* fluorinated α-Al2O3(0001), with 15.3 F per nm², top Al atom (originally bonded to 3 O and 3 F) carrying 1 Br (the surface has 1 F fewer), 1.37 nm² cell: r2SCAN+rVV10 Bader charge of the Al atom 2.58 e, outward displacement of the Al atom 0.06 Å, length of the Al atom's shortest bond to the surface 1.76 Å, number of the Al atom's remaining bonds to the surface 5